Computed values

Compound	Symmetry	Functional	Bader volume averaged over C sites [Å3]	Bader volume averaged over H sites [Å3]	Bader volume averaged over N sites [Å3]	Bader volume averaged over S sites [Å3]
C$_{6}$H$_{5}$NS$_{4}$	P2$_{1}$/c	r2SCAN+rVV10	10.1	5.7	21.0	25.5